First-principles data

VASP (PBEsol, Makov-Payne) predicts that fourfold vacancy beside Si in HfO2, 3.5 nm on 3.2 nm of SiO2 has a memory window (MW) of 4.30 V, a log10 retention time (s) of 7.83 and a log10 of the erase time in seconds of -0.242.